PBEsol run on Al1 B1 N2 (P-4m2, #115), at 5 GPa finished: lowest optical phonon at the zone centre (negative if imaginary) = 424.2 cm⁻¹, mean lattice thermal conductivity at 300 K = 142.4 W/(m K), lattice thermal conductivity across the c axis at 300 K = 151.4 W/(m K), lattice thermal conductivity along the c axis at 300 K = 124.4 W/(m K), mean lattice thermal conductivity at 300 K with a single isotope of each element = 145.8 W/(m K)
PET-OMAD-S (machine-learned potential) run on Li2 Mg1 S1 Se3 Si1 (P1, #1) finished: lowest optical phonon at the zone centre (negative if imaginary) = 67.72 cm⁻¹
PBEsol run on Al1 La1 Si1 (P-6m2, #187) finished: lowest optical phonon at the zone centre (negative if imaginary) = 104.5 cm⁻¹
PBEsol run on Ba1 Ca2 Cu1 Sr1 (P4/mmm, #123) finished: lowest optical phonon at the zone centre (negative if imaginary) = 37.85 cm⁻¹, resistivity from phonons at 300 K (in the basal plane) = 46.13 μΩ cm, resistivity from phonons at 300 K (along c) = 56.34 μΩ cm, electron-phonon coupling constant λ = 0.256, electrons' mean free path at 300 K = 5.829 nm
r²SCAN run on C1 Ge8 Sn3 (P3m1, #156) finished: lowest optical phonon at the zone centre (negative if imaginary) = 31.00 cm⁻¹
r²SCAN run on Ru1 Si1 Y1 (P4/nmm, #129) finished: lowest optical phonon at the zone centre (negative if imaginary) = 130.5 cm⁻¹
PBEsol run on Co1 Rh1 Ta1 (C2/m, #12), -1.5% biaxial strain in the (001) plane, other dimensions held finished: lowest optical phonon at the zone centre (negative if imaginary) = 113.4 cm⁻¹
PET-OMat-S (machine-learned potential) run on LaYS2 (R3m) finished: lowest optical phonon at the zone centre (negative if imaginary) = 112.6 cm⁻¹
HSE06 run on ordered Ba0.5Sr0.5F (R-3m, #166), -1.5% biaxial strain in the (0001) plane finished: lowest optical phonon at the zone centre (negative if imaginary) = 73.79 cm⁻¹
rVV10 run on Ga3 Ge3 S2 Sb3 Se1 (P31m, #157), -1% uniaxial strain along [11-20] finished: lowest optical phonon at the zone centre (negative if imaginary) = 50.88 cm⁻¹
PBEsol run on B2 Ba1 Si1 Te6 (P1, #1), on the lattice of BaB2SiSe6 finished: lowest optical phonon at the zone centre (negative if imaginary) = 58.28 cm⁻¹
PBEsol run on Hg2 Mg1 Se4 Zn1 (R3m, #160), +2.4% uniaxial strain along [0001] finished: lowest optical phonon at the zone centre (negative if imaginary) = 20.65 cm⁻¹
r²SCAN run on Ag1 Au1 Rb2 S2 (C2/m, #12) finished: lowest optical phonon at the zone centre (negative if imaginary) = 32.07 cm⁻¹, mean electronic relative permittivity = 4.007, long-wavelength refractive index (mean over directions) = 2.002
PET-OMAD-S (machine-learned potential) run on Ag1 Au1 Ba1 Ca1 (Amm2, #38) finished: lowest optical phonon at the zone centre (negative if imaginary) = 55.01 cm⁻¹
Stillinger-Weber (force field) run on Hg1 Te6 Zn5 (C222, #21) finished: lowest optical phonon at the zone centre (negative if imaginary) = 56.27 cm⁻¹
SevenNet-0 (machine-learned potential) run on Hf3 O2 S2 Sc1 (P3m1, #156) (remark: doubtful: it relaxed to a cell whose proportions differ from the given one's by over 8%) finished: lowest optical phonon at the zone centre (negative if imaginary) = 49.26 cm⁻¹